Relaxed structures from a DFT study of an adlayer of SiH on Rh(100)

They can include metastable forms and reference structures, such as a clean host or a free molecule. Learned potentials proposed many of the starting structures, and made any amorphous part.

A slab (HRh80Si), relaxed in rev-vdW-DF2 with the first 48 atoms held:
82
Lattice="10.7803 0 0 0 10.7803 0 0 0 25" pbc="T T F"
Rh 0 0 6
Rh 2.695 0 6
Rh 5.39 0 6
Rh 8.085 0 6
Rh 0 2.695 6
Rh 2.695 2.695 6
Rh 5.39 2.695 6
Rh 8.085 2.695 6
Rh 0 5.39 6
Rh 2.695 5.39 6
Rh 5.39 5.39 6
Rh 8.085 5.39 6
Rh 0 8.085 6
Rh 2.695 8.085 6
Rh 5.39 8.085 6
Rh 8.085 8.085 6
Rh 1.347 1.347 7.906
Rh 4.043 1.347 7.906
Rh 6.738 1.347 7.906
Rh 9.433 1.347 7.906
Rh 1.347 4.043 7.906
Rh 4.043 4.043 7.906
Rh 6.738 4.043 7.906
Rh 9.433 4.043 7.906
Rh 1.347 6.738 7.906
Rh 4.043 6.738 7.906
Rh 6.738 6.738 7.906
Rh 9.433 6.738 7.906
Rh 1.347 9.433 7.906
Rh 4.043 9.433 7.906
Rh 6.738 9.433 7.906
Rh 9.433 9.433 7.906
Rh 0 0 9.811
Rh 2.695 0 9.811
Rh 5.39 0 9.811
Rh 8.085 0 9.811
Rh 0 2.695 9.811
Rh 2.695 2.695 9.811
Rh 5.39 2.695 9.811
Rh 8.085 2.695 9.811
Rh 0 5.39 9.811
Rh 2.695 5.39 9.811
Rh 5.39 5.39 9.811
Rh 8.085 5.39 9.811
Rh 0 8.085 9.811
Rh 2.695 8.085 9.811
Rh 5.39 8.085 9.811
Rh 8.085 8.085 9.811
Rh 1.358 1.337 11.717
Rh 4.043 1.35 11.736
Rh 6.728 1.338 11.718
Rh 9.433 1.349 11.741
Rh 1.346 4.043 11.741
Rh 4.043 4.043 11.741
Rh 6.74 4.043 11.741
Rh 9.433 4.043 11.745
Rh 1.358 6.748 11.718
Rh 4.043 6.735 11.736
Rh 6.728 6.747 11.718
Rh 9.433 6.736 11.741
Rh 1.345 9.433 11.736
Rh 4.043 9.433 11.728
Rh 6.74 9.433 11.736
Rh 9.433 9.433 11.741
Rh 2.694 0.001 13.555
Rh 5.391 0.001 13.555
Rh 0.018 2.677 13.603
Rh 2.698 2.688 13.556
Rh 5.387 2.688 13.556
Rh 8.067 2.677 13.602
Rh 0.018 5.408 13.603
Rh 2.698 5.397 13.556
Rh 5.387 5.397 13.556
Rh 8.067 5.409 13.602
Rh 0.007 8.088 13.556
Rh 2.694 8.085 13.555
Rh 5.391 8.085 13.555
Rh 8.078 8.088 13.556
Rh 0.007 10.778 13.556
Rh 8.078 10.777 13.556
Si 9.432 4.043 15.004
H 9.427 4.043 16.507

A slab (H3Rh80Si3), relaxed in rev-vdW-DF2 with the first 48 atoms held:
86
Lattice="10.7803 0 0 0 10.7803 0 0 0 25" pbc="T T F"
Rh 0 0 6
Rh 2.695 0 6
Rh 5.39 0 6
Rh 8.085 0 6
Rh 0 2.695 6
Rh 2.695 2.695 6
Rh 5.39 2.695 6
Rh 8.085 2.695 6
Rh 0 5.39 6
Rh 2.695 5.39 6
Rh 5.39 5.39 6
Rh 8.085 5.39 6
Rh 0 8.085 6
Rh 2.695 8.085 6
Rh 5.39 8.085 6
Rh 8.085 8.085 6
Rh 1.347 1.347 7.906
Rh 4.043 1.347 7.906
Rh 6.738 1.347 7.906
Rh 9.433 1.347 7.906
Rh 1.347 4.043 7.906
Rh 4.043 4.043 7.906
Rh 6.738 4.043 7.906
Rh 9.433 4.043 7.906
Rh 1.347 6.738 7.906
Rh 4.043 6.738 7.906
Rh 6.738 6.738 7.906
Rh 9.433 6.738 7.906
Rh 1.347 9.433 7.906
Rh 4.043 9.433 7.906
Rh 6.738 9.433 7.906
Rh 9.433 9.433 7.906
Rh 0 0 9.811
Rh 2.695 0 9.811
Rh 5.39 0 9.811
Rh 8.085 0 9.811
Rh 0 2.695 9.811
Rh 2.695 2.695 9.811
Rh 5.39 2.695 9.811
Rh 8.085 2.695 9.811
Rh 0 5.39 9.811
Rh 2.695 5.39 9.811
Rh 5.39 5.39 9.811
Rh 8.085 5.39 9.811
Rh 0 8.085 9.811
Rh 2.695 8.085 9.811
Rh 5.39 8.085 9.811
Rh 8.085 8.085 9.811
Rh 4.052 1.339 11.731
Rh 6.738 1.348 11.743
Rh 9.424 1.339 11.731
Rh 1.347 4.059 11.714
Rh 6.738 4.061 11.708
Rh 1.347 6.735 11.742
Rh 4.053 6.749 11.719
Rh 6.738 6.734 11.739
Rh 9.423 6.749 11.719
Rh 1.347 9.413 11.71
Rh 4.04 9.437 11.744
Rh 6.738 9.412 11.7
Rh 9.435 9.437 11.744
Rh 1.347 1.351 11.753
Rh 4.04 4.04 11.75
Rh 9.435 4.04 11.75
Rh 5.409 2.708 13.595
Rh 8.066 2.708 13.595
Rh 2.704 5.413 13.594
Rh 5.399 5.396 13.554
Rh 8.076 5.396 13.554
Rh 10.772 5.413 13.594
Rh 0.001 8.087 13.552
Rh 2.694 8.087 13.552
Rh 5.396 8.081 13.552
Rh 8.079 8.081 13.552
Rh 0.008 10.757 13.598
Rh 2.687 10.757 13.598
Rh 5.404 10.758 13.594
Rh 8.072 10.758 13.594
Rh 2.7 2.703 13.651
Rh 10.775 2.703 13.651
Si 4.055 1.337 15.024
Si 9.42 1.337 15.024
Si 1.347 4.064 15.048
H 4.082 1.311 16.527
H 9.393 1.312 16.527
H 1.347 4.114 16.55

A slab (H3Rh80Si3), relaxed in rev-vdW-DF2 with the first 48 atoms held:
86
Lattice="10.7803 0 0 0 10.7803 0 0 0 25" pbc="T T F"
Rh 0 0 6
Rh 2.695 0 6
Rh 5.39 0 6
Rh 8.085 0 6
Rh 0 2.695 6
Rh 2.695 2.695 6
Rh 5.39 2.695 6
Rh 8.085 2.695 6
Rh 0 5.39 6
Rh 2.695 5.39 6
Rh 5.39 5.39 6
Rh 8.085 5.39 6
Rh 0 8.085 6
Rh 2.695 8.085 6
Rh 5.39 8.085 6
Rh 8.085 8.085 6
Rh 1.347 1.347 7.906
Rh 4.043 1.347 7.906
Rh 6.738 1.347 7.906
Rh 9.433 1.347 7.906
Rh 1.347 4.043 7.906
Rh 4.043 4.043 7.906
Rh 6.738 4.043 7.906
Rh 9.433 4.043 7.906
Rh 1.347 6.738 7.906
Rh 4.043 6.738 7.906
Rh 6.738 6.738 7.906
Rh 9.433 6.738 7.906
Rh 1.347 9.433 7.906
Rh 4.043 9.433 7.906
Rh 6.738 9.433 7.906
Rh 9.433 9.433 7.906
Rh 0 0 9.811
Rh 2.695 0 9.811
Rh 5.39 0 9.811
Rh 8.085 0 9.811
Rh 0 2.695 9.811
Rh 2.695 2.695 9.811
Rh 5.39 2.695 9.811
Rh 8.085 2.695 9.811
Rh 0 5.39 9.811
Rh 2.695 5.39 9.811
Rh 5.39 5.39 9.811
Rh 8.085 5.39 9.811
Rh 0 8.085 9.811
Rh 2.695 8.085 9.811
Rh 5.39 8.085 9.811
Rh 8.085 8.085 9.811
Rh 1.345 1.348 11.75
Rh 4.042 1.348 11.705
Rh 6.74 1.347 11.749
Rh 9.433 1.347 11.712
Rh 4.043 4.04 11.744
Rh 9.434 4.04 11.749
Rh 1.357 4.052 11.726
Rh 6.728 4.052 11.728
Rh 1.345 6.738 11.744
Rh 4.043 6.738 11.697
Rh 6.74 6.737 11.743
Rh 9.433 6.737 11.705
Rh 1.357 9.423 11.729
Rh 4.042 9.435 11.743
Rh 6.728 9.424 11.726
Rh 9.432 9.435 11.75
Rh 5.365 0.011 13.598
Rh 2.72 2.685 13.598
Rh 5.387 2.696 13.553
Rh 8.072 2.708 13.595
Rh 2.715 5.41 13.596
Rh 5.391 5.39 13.551
Rh 8.084 5.393 13.553
Rh 10.77 5.415 13.598
Rh 0.001 8.082 13.554
Rh 2.695 8.085 13.552
Rh 5.371 8.065 13.597
Rh 8.096 8.06 13.598
Rh 0.013 10.767 13.595
Rh 2.699 10.779 13.553
Rh 8.086 0.001 13.651
Rh -0.001 2.694 13.651
Si 1.359 4.055 15.024
Si 6.725 9.421 15.024
Si 9.433 1.348 15.052
H 1.383 4.081 16.527
H 6.7 9.396 16.527
H 9.433 1.347 16.555

A slab (H3Rh80Si3), relaxed in rev-vdW-DF2 with the first 48 atoms held:
86
Lattice="10.7803 0 0 0 10.7803 0 0 0 25" pbc="T T F"
Rh 0 0 6
Rh 2.695 0 6
Rh 5.39 0 6
Rh 8.085 0 6
Rh 0 2.695 6
Rh 2.695 2.695 6
Rh 5.39 2.695 6
Rh 8.085 2.695 6
Rh 0 5.39 6
Rh 2.695 5.39 6
Rh 5.39 5.39 6
Rh 8.085 5.39 6
Rh 0 8.085 6
Rh 2.695 8.085 6
Rh 5.39 8.085 6
Rh 8.085 8.085 6
Rh 1.347 1.347 7.906
Rh 4.043 1.347 7.906
Rh 6.738 1.347 7.906
Rh 9.433 1.347 7.906
Rh 1.347 4.043 7.906
Rh 4.043 4.043 7.906
Rh 6.738 4.043 7.906
Rh 9.433 4.043 7.906
Rh 1.347 6.738 7.906
Rh 4.043 6.738 7.906
Rh 6.738 6.738 7.906
Rh 9.433 6.738 7.906
Rh 1.347 9.433 7.906
Rh 4.043 9.433 7.906
Rh 6.738 9.433 7.906
Rh 9.433 9.433 7.906
Rh 0 0 9.811
Rh 2.695 0 9.811
Rh 5.39 0 9.811
Rh 8.085 0 9.811
Rh 0 2.695 9.811
Rh 2.695 2.695 9.811
Rh 5.39 2.695 9.811
Rh 8.085 2.695 9.811
Rh 0 5.39 9.811
Rh 2.695 5.39 9.811
Rh 5.39 5.39 9.811
Rh 8.085 5.39 9.811
Rh 0 8.085 9.811
Rh 2.695 8.085 9.811
Rh 5.39 8.085 9.811
Rh 8.085 8.085 9.811
Rh 1.35 1.343 11.725
Rh 6.735 1.344 11.733
Rh 4.046 1.352 11.741
Rh 1.349 4.047 11.73
Rh 4.032 4.03 11.724
Rh 6.736 4.049 11.737
Rh 9.442 4.032 11.738
Rh 1.359 6.747 11.719
Rh 4.045 6.735 11.735
Rh 6.728 6.747 11.724
Rh 9.431 6.737 11.747
Rh 1.359 9.419 11.716
Rh 4.032 9.446 11.713
Rh 6.726 9.42 11.72
Rh 9.443 9.444 11.724
Rh 9.431 1.35 11.753
Rh 2.695 5.392 13.549
Rh 0.015 8.089 13.549
Rh 2.689 8.09 13.549
Rh 2.699 10.773 13.549
Rh 5.381 10.777 13.549
Rh 2.704 2.696 13.553
Rh 5.379 2.695 13.556
Rh 0.029 5.411 13.588
Rh 5.369 5.383 13.593
Rh 8.079 5.403 13.64
Rh 5.371 8.106 13.592
Rh 8.089 8.104 13.588
Rh 0.025 10.746 13.588
Rh 8.064 10.755 13.586
Rh 0.041 2.694 13.686
Rh 8.053 2.689 13.684
Si 9.44 1.251 15.034
Si 6.718 6.754 15.026
Si 9.446 4.123 15.053
H 9.433 1.224 16.536
H 6.705 6.778 16.53
H 9.463 4.127 16.556

A slab (H3Rh80Si3), relaxed in rev-vdW-DF2 with the first 48 atoms held:
86
Lattice="10.7803 0 0 0 10.7803 0 0 0 25" pbc="T T F"
Rh 0 0 6
Rh 2.695 0 6
Rh 5.39 0 6
Rh 8.085 0 6
Rh 0 2.695 6
Rh 2.695 2.695 6
Rh 5.39 2.695 6
Rh 8.085 2.695 6
Rh 0 5.39 6
Rh 2.695 5.39 6
Rh 5.39 5.39 6
Rh 8.085 5.39 6
Rh 0 8.085 6
Rh 2.695 8.085 6
Rh 5.39 8.085 6
Rh 8.085 8.085 6
Rh 1.347 1.347 7.906
Rh 4.043 1.347 7.906
Rh 6.738 1.347 7.906
Rh 9.433 1.347 7.906
Rh 1.347 4.043 7.906
Rh 4.043 4.043 7.906
Rh 6.738 4.043 7.906
Rh 9.433 4.043 7.906
Rh 1.347 6.738 7.906
Rh 4.043 6.738 7.906
Rh 6.738 6.738 7.906
Rh 9.433 6.738 7.906
Rh 1.347 9.433 7.906
Rh 4.043 9.433 7.906
Rh 6.738 9.433 7.906
Rh 9.433 9.433 7.906
Rh 0 0 9.811
Rh 2.695 0 9.811
Rh 5.39 0 9.811
Rh 8.085 0 9.811
Rh 0 2.695 9.811
Rh 2.695 2.695 9.811
Rh 5.39 2.695 9.811
Rh 8.085 2.695 9.811
Rh 0 5.39 9.811
Rh 2.695 5.39 9.811
Rh 5.39 5.39 9.811
Rh 8.085 5.39 9.811
Rh 0 8.085 9.811
Rh 2.695 8.085 9.811
Rh 5.39 8.085 9.811
Rh 8.085 8.085 9.811
Rh 1.361 1.334 11.722
Rh 6.726 1.335 11.725
Rh 4.033 1.36 11.724
Rh 9.444 1.361 11.72
Rh 1.334 4.032 11.72
Rh 4.044 4.044 11.744
Rh 6.748 4.032 11.728
Rh 9.429 4.046 11.748
Rh 1.36 6.749 11.725
Rh 4.034 6.727 11.731
Rh 9.443 6.727 11.728
Rh 6.725 6.75 11.733
Rh 1.335 9.442 11.724
Rh 4.045 9.43 11.743
Rh 6.749 9.441 11.731
Rh 9.432 9.432 11.744
Rh 0.011 0.002 13.551
Rh 2.689 0.006 13.553
Rh 5.383 0.024 13.595
Rh 8.101 0.014 13.593
Rh 0.018 2.677 13.598
Rh 2.693 2.684 13.551
Rh 5.387 2.688 13.551
Rh 8.068 2.683 13.596
Rh 0.012 5.407 13.596
Rh 2.681 5.374 13.593
Rh 5.393 5.371 13.594
Rh 8.072 5.403 13.596
Rh 0.007 8.088 13.551
Rh 2.671 8.092 13.595
Rh 8.105 8.082 13.594
Rh 5.391 8.084 13.651
Si 9.437 4.039 15.008
Si 4.03 6.731 15.027
Si 6.744 9.445 15.027
H 9.433 4.043 16.511
H 4.001 6.697 16.529
H 6.778 9.474 16.529

A slab (H6Rh80Si6), relaxed in rev-vdW-DF2 with the first 48 atoms held:
92
Lattice="10.7803 0 0 0 10.7803 0 0 0 25" pbc="T T F"
Rh 0 0 6
Rh 2.695 0 6
Rh 5.39 0 6
Rh 8.085 0 6
Rh 0 2.695 6
Rh 2.695 2.695 6
Rh 5.39 2.695 6
Rh 8.085 2.695 6
Rh 0 5.39 6
Rh 2.695 5.39 6
Rh 5.39 5.39 6
Rh 8.085 5.39 6
Rh 0 8.085 6
Rh 2.695 8.085 6
Rh 5.39 8.085 6
Rh 8.085 8.085 6
Rh 1.347 1.347 7.906
Rh 4.043 1.347 7.906
Rh 6.738 1.347 7.906
Rh 9.433 1.347 7.906
Rh 1.347 4.043 7.906
Rh 4.043 4.043 7.906
Rh 6.738 4.043 7.906
Rh 9.433 4.043 7.906
Rh 1.347 6.738 7.906
Rh 4.043 6.738 7.906
Rh 6.738 6.738 7.906
Rh 9.433 6.738 7.906
Rh 1.347 9.433 7.906
Rh 4.043 9.433 7.906
Rh 6.738 9.433 7.906
Rh 9.433 9.433 7.906
Rh 0 0 9.811
Rh 2.695 0 9.811
Rh 5.39 0 9.811
Rh 8.085 0 9.811
Rh 0 2.695 9.811
Rh 2.695 2.695 9.811
Rh 5.39 2.695 9.811
Rh 8.085 2.695 9.811
Rh 0 5.39 9.811
Rh 2.695 5.39 9.811
Rh 5.39 5.39 9.811
Rh 8.085 5.39 9.811
Rh 0 8.085 9.811
Rh 2.695 8.085 9.811
Rh 5.39 8.085 9.811
Rh 8.085 8.085 9.811
Rh 4.052 1.356 11.701
Rh 9.424 1.357 11.695
Rh 1.339 4.034 11.701
Rh 6.747 4.034 11.695
Rh 4.051 6.73 11.703
Rh 9.424 6.729 11.701
Rh 1.34 9.441 11.704
Rh 6.747 9.442 11.701
Rh 1.35 1.347 11.755
Rh 6.737 1.347 11.753
Rh 4.04 4.043 11.755
Rh 9.434 4.044 11.753
Rh 1.347 6.737 11.762
Rh 6.737 6.74 11.755
Rh 4.043 9.433 11.762
Rh 9.434 9.43 11.755
Rh 2.691 0.003 13.64
Rh 5.401 0.011 13.643
Rh 8.101 0.019 13.59
Rh 10.767 0.013 13.588
Rh 2.695 2.695 13.641
Rh 5.409 2.711 13.59
Rh 8.085 2.695 13.551
Rh 10.761 2.679 13.59
Rh 2.7 5.388 13.64
Rh 5.403 5.377 13.588
Rh 8.07 5.371 13.59
Rh 10.769 5.379 13.643
Rh 2.695 8.085 13.637
Rh 5.393 8.081 13.64
Rh 8.085 8.085 13.641
Rh 10.778 8.09 13.64
Si 4.05 1.356 15.058
Si 1.341 4.034 15.058
Si 4.05 6.731 15.056
Si 9.424 6.731 15.058
Si 1.34 9.44 15.056
Si 6.746 9.44 15.058
H 4.069 1.377 16.562
H 1.322 4.013 16.562
H 4.069 6.712 16.56
H 9.404 6.712 16.562
H 1.321 9.459 16.56
H 6.767 9.459 16.562

A slab (H6Rh80Si6), relaxed in rev-vdW-DF2 with the first 48 atoms held:
92
Lattice="10.7803 0 0 0 10.7803 0 0 0 25" pbc="T T F"
Rh 0 0 6
Rh 2.695 0 6
Rh 5.39 0 6
Rh 8.085 0 6
Rh 0 2.695 6
Rh 2.695 2.695 6
Rh 5.39 2.695 6
Rh 8.085 2.695 6
Rh 0 5.39 6
Rh 2.695 5.39 6
Rh 5.39 5.39 6
Rh 8.085 5.39 6
Rh 0 8.085 6
Rh 2.695 8.085 6
Rh 5.39 8.085 6
Rh 8.085 8.085 6
Rh 1.347 1.347 7.906
Rh 4.043 1.347 7.906
Rh 6.738 1.347 7.906
Rh 9.433 1.347 7.906
Rh 1.347 4.043 7.906
Rh 4.043 4.043 7.906
Rh 6.738 4.043 7.906
Rh 9.433 4.043 7.906
Rh 1.347 6.738 7.906
Rh 4.043 6.738 7.906
Rh 6.738 6.738 7.906
Rh 9.433 6.738 7.906
Rh 1.347 9.433 7.906
Rh 4.043 9.433 7.906
Rh 6.738 9.433 7.906
Rh 9.433 9.433 7.906
Rh 0 0 9.811
Rh 2.695 0 9.811
Rh 5.39 0 9.811
Rh 8.085 0 9.811
Rh 0 2.695 9.811
Rh 2.695 2.695 9.811
Rh 5.39 2.695 9.811
Rh 8.085 2.695 9.811
Rh 0 5.39 9.811
Rh 2.695 5.39 9.811
Rh 5.39 5.39 9.811
Rh 8.085 5.39 9.811
Rh 0 8.085 9.811
Rh 2.695 8.085 9.811
Rh 5.39 8.085 9.811
Rh 8.085 8.085 9.811
Rh 4.043 1.365 11.719
Rh 9.433 1.365 11.719
Rh 1.347 4.043 11.676
Rh 6.738 4.043 11.676
Rh 9.433 4.043 11.75
Rh 4.043 6.721 11.719
Rh 9.433 6.721 11.719
Rh 1.347 9.433 11.689
Rh 6.738 9.433 11.689
Rh 1.347 1.344 11.758
Rh 6.738 1.344 11.758
Rh 4.043 4.043 11.75
Rh 1.347 6.741 11.758
Rh 6.738 6.741 11.758
Rh 4.043 9.433 11.762
Rh 9.433 9.433 11.762
Rh 0.005 0.003 13.64
Rh 2.69 0.003 13.641
Rh 5.396 0.003 13.641
Rh 8.08 0.003 13.64
Rh 0.013 2.717 13.591
Rh 2.682 2.716 13.591
Rh 5.403 2.716 13.591
Rh 8.072 2.717 13.591
Rh 0.013 5.369 13.591
Rh 2.682 5.369 13.591
Rh 5.403 5.369 13.591
Rh 8.072 5.369 13.591
Rh 0.005 8.083 13.641
Rh 2.69 8.082 13.641
Rh 5.395 8.082 13.641
Rh 8.08 8.082 13.641
Si 4.043 1.367 15.036
Si 9.432 1.367 15.034
Si 4.043 6.718 15.035
Si 9.433 6.718 15.035
Si 1.347 9.433 15.078
Si 6.738 9.433 15.078
H 4.043 1.408 16.539
H 9.432 1.41 16.538
H 4.043 6.676 16.538
H 9.431 6.676 16.538
H 1.347 9.433 16.582
H 6.738 9.433 16.582

A slab (H6Rh80Si6), relaxed in rev-vdW-DF2 with the first 48 atoms held:
92
Lattice="10.7803 0 0 0 10.7803 0 0 0 25" pbc="T T F"
Rh 0 0 6
Rh 2.695 0 6
Rh 5.39 0 6
Rh 8.085 0 6
Rh 0 2.695 6
Rh 2.695 2.695 6
Rh 5.39 2.695 6
Rh 8.085 2.695 6
Rh 0 5.39 6
Rh 2.695 5.39 6
Rh 5.39 5.39 6
Rh 8.085 5.39 6
Rh 0 8.085 6
Rh 2.695 8.085 6
Rh 5.39 8.085 6
Rh 8.085 8.085 6
Rh 1.347 1.347 7.906
Rh 4.043 1.347 7.906
Rh 6.738 1.347 7.906
Rh 9.433 1.347 7.906
Rh 1.347 4.043 7.906
Rh 4.043 4.043 7.906
Rh 6.738 4.043 7.906
Rh 9.433 4.043 7.906
Rh 1.347 6.738 7.906
Rh 4.043 6.738 7.906
Rh 6.738 6.738 7.906
Rh 9.433 6.738 7.906
Rh 1.347 9.433 7.906
Rh 4.043 9.433 7.906
Rh 6.738 9.433 7.906
Rh 9.433 9.433 7.906
Rh 0 0 9.811
Rh 2.695 0 9.811
Rh 5.39 0 9.811
Rh 8.085 0 9.811
Rh 0 2.695 9.811
Rh 2.695 2.695 9.811
Rh 5.39 2.695 9.811
Rh 8.085 2.695 9.811
Rh 0 5.39 9.811
Rh 2.695 5.39 9.811
Rh 5.39 5.39 9.811
Rh 8.085 5.39 9.811
Rh 0 8.085 9.811
Rh 2.695 8.085 9.811
Rh 5.39 8.085 9.811
Rh 8.085 8.085 9.811
Rh 1.348 1.347 11.68
Rh 6.738 1.348 11.686
Rh 4.043 4.042 11.715
Rh 9.433 4.043 11.715
Rh 1.348 6.738 11.686
Rh 6.738 6.738 11.681
Rh 4.042 9.433 11.715
Rh 9.433 9.433 11.715
Rh 4.045 1.348 11.757
Rh 9.431 1.348 11.757
Rh 1.348 4.045 11.757
Rh 6.738 4.04 11.757
Rh 4.04 6.738 11.757
Rh 9.435 6.738 11.757
Rh 1.348 9.431 11.757
Rh 6.738 9.434 11.757
Rh 0.017 0.017 13.593
Rh 2.678 0.017 13.593
Rh 5.39 0 13.641
Rh 8.085 0 13.641
Rh 0.017 2.678 13.592
Rh 2.678 2.678 13.592
Rh 5.39 2.695 13.641
Rh 8.085 2.695 13.642
Rh 0 5.39 13.642
Rh 2.695 5.39 13.642
Rh 5.407 5.407 13.592
Rh 8.068 5.407 13.592
Rh 0 8.085 13.642
Rh 2.695 8.085 13.641
Rh 5.407 8.068 13.593
Rh 8.068 8.068 13.593
Si 4.042 4.043 15.038
Si 9.434 4.041 15.039
Si 4.043 9.432 15.038
Si 9.434 9.434 15.039
Si 6.738 1.347 15.079
Si 1.347 6.737 15.079
H 4.042 4.042 16.543
H 9.434 4.041 16.543
H 4.043 9.432 16.543
H 9.434 9.434 16.544
H 6.738 1.347 16.583
H 1.347 6.737 16.583

A slab (H6Rh80Si6), relaxed in rev-vdW-DF2 with the first 48 atoms held:
92
Lattice="10.7803 0 0 0 10.7803 0 0 0 25" pbc="T T F"
Rh 0 0 6
Rh 2.695 0 6
Rh 5.39 0 6
Rh 8.085 0 6
Rh 0 2.695 6
Rh 2.695 2.695 6
Rh 5.39 2.695 6
Rh 8.085 2.695 6
Rh 0 5.39 6
Rh 2.695 5.39 6
Rh 5.39 5.39 6
Rh 8.085 5.39 6
Rh 0 8.085 6
Rh 2.695 8.085 6
Rh 5.39 8.085 6
Rh 8.085 8.085 6
Rh 1.347 1.347 7.906
Rh 4.043 1.347 7.906
Rh 6.738 1.347 7.906
Rh 9.433 1.347 7.906
Rh 1.347 4.043 7.906
Rh 4.043 4.043 7.906
Rh 6.738 4.043 7.906
Rh 9.433 4.043 7.906
Rh 1.347 6.738 7.906
Rh 4.043 6.738 7.906
Rh 6.738 6.738 7.906
Rh 9.433 6.738 7.906
Rh 1.347 9.433 7.906
Rh 4.043 9.433 7.906
Rh 6.738 9.433 7.906
Rh 9.433 9.433 7.906
Rh 0 0 9.811
Rh 2.695 0 9.811
Rh 5.39 0 9.811
Rh 8.085 0 9.811
Rh 0 2.695 9.811
Rh 2.695 2.695 9.811
Rh 5.39 2.695 9.811
Rh 8.085 2.695 9.811
Rh 0 5.39 9.811
Rh 2.695 5.39 9.811
Rh 5.39 5.39 9.811
Rh 8.085 5.39 9.811
Rh 0 8.085 9.811
Rh 2.695 8.085 9.811
Rh 5.39 8.085 9.811
Rh 8.085 8.085 9.811
Rh 1.331 1.344 11.7
Rh 6.755 1.344 11.7
Rh 4.043 1.352 11.747
Rh 1.351 4.05 11.745
Rh 4.043 4.023 11.721
Rh 6.734 4.05 11.745
Rh 9.433 4.023 11.724
Rh 1.341 6.746 11.699
Rh 6.745 6.746 11.699
Rh 1.363 9.418 11.731
Rh 6.722 9.418 11.731
Rh 4.043 9.454 11.717
Rh 9.433 9.451 11.71
Rh 9.433 1.347 11.76
Rh 4.043 6.738 11.756
Rh 9.433 6.735 11.75
Rh 2.686 0.017 13.584
Rh 5.4 0.017 13.584
Rh 2.69 2.681 13.588
Rh 5.395 2.681 13.588
Rh 0.006 5.404 13.63
Rh 2.69 5.388 13.638
Rh 5.396 5.388 13.638
Rh 8.079 5.404 13.63
Rh 2.683 8.097 13.641
Rh 5.402 8.097 13.641
Rh 8.094 8.096 13.581
Rh 10.772 8.096 13.581
Rh 0.018 10.753 13.581
Rh 8.067 10.753 13.581
Rh 0.031 2.686 13.677
Rh 8.054 2.686 13.677
Si 9.433 1.249 15.038
Si 4.043 4.034 15.039
Si 4.043 9.451 15.038
Si 9.433 4.116 15.063
Si 1.345 6.748 15.06
Si 6.74 6.748 15.06
H 9.433 1.223 16.541
H 4.043 3.986 16.542
H 4.043 9.5 16.542
H 9.433 4.107 16.566
H 1.313 6.765 16.563
H 6.772 6.765 16.563

A slab (H9Rh80Si9), relaxed in rev-vdW-DF2 with the first 48 atoms held:
98
Lattice="10.7803 0 0 0 10.7803 0 0 0 25" pbc="T T F"
Rh 0 0 6
Rh 2.695 0 6
Rh 5.39 0 6
Rh 8.085 0 6
Rh 0 2.695 6
Rh 2.695 2.695 6
Rh 5.39 2.695 6
Rh 8.085 2.695 6
Rh 0 5.39 6
Rh 2.695 5.39 6
Rh 5.39 5.39 6
Rh 8.085 5.39 6
Rh 0 8.085 6
Rh 2.695 8.085 6
Rh 5.39 8.085 6
Rh 8.085 8.085 6
Rh 1.347 1.347 7.906
Rh 4.043 1.347 7.906
Rh 6.738 1.347 7.906
Rh 9.433 1.347 7.906
Rh 1.347 4.043 7.906
Rh 4.043 4.043 7.906
Rh 6.738 4.043 7.906
Rh 9.433 4.043 7.906
Rh 1.347 6.738 7.906
Rh 4.043 6.738 7.906
Rh 6.738 6.738 7.906
Rh 9.433 6.738 7.906
Rh 1.347 9.433 7.906
Rh 4.043 9.433 7.906
Rh 6.738 9.433 7.906
Rh 9.433 9.433 7.906
Rh 0 0 9.811
Rh 2.695 0 9.811
Rh 5.39 0 9.811
Rh 8.085 0 9.811
Rh 0 2.695 9.811
Rh 2.695 2.695 9.811
Rh 5.39 2.695 9.811
Rh 8.085 2.695 9.811
Rh 0 5.39 9.811
Rh 2.695 5.39 9.811
Rh 5.39 5.39 9.811
Rh 8.085 5.39 9.811
Rh 0 8.085 9.811
Rh 2.695 8.085 9.811
Rh 5.39 8.085 9.811
Rh 8.085 8.085 9.811
Rh 4.029 1.347 11.705
Rh 6.738 1.348 11.747
Rh 9.446 1.348 11.705
Rh 1.348 4.029 11.705
Rh 4.042 4.042 11.748
Rh 6.738 4.045 11.677
Rh 9.434 4.042 11.748
Rh 1.348 6.738 11.747
Rh 4.045 6.738 11.677
Rh 9.43 6.738 11.677
Rh 1.348 9.446 11.705
Rh 4.042 9.434 11.748
Rh 6.738 9.43 11.677
Rh 9.434 9.434 11.748
Rh 1.347 1.348 11.773
Rh 6.738 6.738 11.753
Rh 5.406 2.707 13.614
Rh 8.069 2.707 13.614
Rh 2.707 5.406 13.614
Rh 5.39 5.39 13.624
Rh 8.085 5.39 13.624
Rh 10.769 5.406 13.614
Rh 2.707 8.069 13.614
Rh 5.39 8.085 13.624
Rh 8.085 8.085 13.624
Rh 10.769 8.069 13.614
Rh 5.406 10.769 13.614
Rh 8.069 10.769 13.614
Rh 2.725 2.725 13.762
Rh 10.75 2.725 13.762
Rh 2.725 10.75 13.762
Rh 10.75 10.75 13.762
Si 1.348 1.348 15.112
Si 4.201 1.347 15.098
Si 9.274 1.347 15.098
Si 6.738 4.057 15.061
Si 1.347 4.201 15.098
Si 4.058 6.738 15.061
Si 9.418 6.738 15.061
Si 1.347 9.274 15.098
Si 6.738 9.418 15.06
H 1.345 1.347 16.61
H 4.231 1.347 16.602
H 9.244 1.348 16.601
H 6.738 4.041 16.565
H 1.346 4.231 16.602
H 4.042 6.738 16.565
H 9.434 6.737 16.565
H 1.346 9.245 16.601
H 6.738 9.434 16.565
